First-principles data

L12 ZnPt3 / GGA-PBE (remark: doubtful: it includes the strain energy of another functional's geometry) / E_f: -0.3 eV/atom
NaInO2 (R-3m) / LDA / E_f: -1.7 eV/atom
2H-copper(I) gallium oxide (P6_3/mmc) / GGA-PBEsol / E_f: -1.4 eV/atom
ordered Ga0.5Al0.5Sb0.375As0.625 (Pm) / RPBE (remark: doubtful: it includes the strain energy of another functional's geometry) / E_f: -0.3 eV/atom
ruthenium(IV) sulfide (RuS2) (Pnnm) / GGA-PBE (remark: doubtful: it includes the strain energy of another functional's geometry) / E_f: -0.5 eV/atom; vs experiment: RuS2 (cubic, Pa-3): formation enthalpy = -205.9 kJ/mol (298 K)
Pb2SnTiO6 (I4mm) / MACE-MPA-0 (machine-learned potential) / E_f: -2.0 eV/atom
GaAl2BN4 (Cm) / PET-MAD-S 1.6+D3(BJ) (machine-learned potential) / E_f: -0.9 eV/atom
In2MnPbTe4 (I-42m) / GGA-PBEsol / E_f: -0.1 eV/atom
CrMn3P4O16 (Pm) / PBE+U / E_f: -2.5 eV/atom
Co2PCl (P3m1) / GGA-PBEsol / E_f: -0.1 eV/atom
TiWC (P3m1) / r²SCAN / E_f: -0.5 eV/atom
lithium metaarsenite (LiAsO2) (P4mm) / r²SCAN (remark: doubtful: it includes the strain energy of another functional's geometry) / E_f: -1.3 eV/atom
GaSn2 (Fm-3m) / GGA-PBEsol / E_f: 0.1 eV/atom
Sc2CdS4 (I-42d) / PET-OMAD-S (machine-learned potential) / E_f: -1.5 eV/atom
ordered Ca0.5Sr0.5ZrO3 (P4/mmm) / SevenNet-l3i5 (machine-learned potential) / E_f: -3.1 eV/atom
copper monochloride (CuCl), free-standing 2D crystal / PET-OMat-S (machine-learned potential) / E_f: -0.5 eV/atom
ordered IrPdSi1.5Ge0.5 (Pm) / MS2 (remark: doubtful: it includes the strain energy of another functional's geometry) / E_f: -0.5 eV/atom
Mn3IrAl3Sn (P-6m2) / MACE-MPA-0 (machine-learned potential) / E_f: -0.1 eV/atom
Sb2TeSe (P3m1) / LDA (remark: doubtful: it includes the strain energy of another functional's geometry) / E_f: -0.1 eV/atom
KAgGeS3 (P2_1) / r²SCAN+D3(BJ) (remark: doubtful: it includes the strain energy of another functional's geometry) / E_f: -0.7 eV/atom
Na2CaNI (P4/mmm) / PET-MAD-S 1.6 (machine-learned potential) / E_f: -0.8 eV/atom
Heusler Ni2FeSi (Fm-3m) / MACE-MPA-0 (machine-learned potential) / E_f: -0.2 eV/atom
Nb3Se4, sheet / WC / E_f: -0.6 eV/atom
In2NP (P3m1) / GGA-PBE / E_f: 0.1 eV/atom